Li2Mg2Si4O11 [P-1] | DFT (r2SCAN) | root mean square displacement (RMSD) of Si along the crystallographic a axis at 298 K 0.068 Å | rms vibrational amplitude of Si in the b direction at 298 K 0.071 Å | Si c-axis RMS displacement at 298 K 0.066 Å | root mean square displacement (RMSD) of O along the crystallographic a axis at 298 K 0.095 Å | rms vibrational amplitude of O in the b direction at 298 K 0.092 Å | O c-axis RMS displacement at 298 K 0.087 Å